Calculated properties

amorphous InGaO_x (In/Ga = 3/1), In atom (bonded to 6 O; 3.92 Å from the defect) at interstitial H (charge +1; as a hydroxyl; nearest metals In at 2.6 Å, In at 2.7 Å, In at 2.8 Å, Ga at 2.9 Å and In at 3.5 Å)
functional: r²SCAN
remark: such values missed their lab check, which had only other elements; a learned potential made the glass; the sign means little, as η is near 1
¹¹⁵In C_Q: 166 MHz
electric-field-gradient (EFG) asymmetry η: 0.90

surface-hydroxylated m-HfO2(-111) (2.3 OH_t and 2.3 OH_br per nm²), C atom (bonded to 3 H and C) of intact adsorbed acetic acid, surface coverage 0.76 nm⁻²
functional: PBEsol ΔSCF on r²SCAN+rVV10 geometries
remark: not checked against measurements; at best metastable, as a reacted form is lower
C 1s CLS vs. the C site with 3 H and one C as bonded neighbors in gas-phase AcOH: -0.86 eV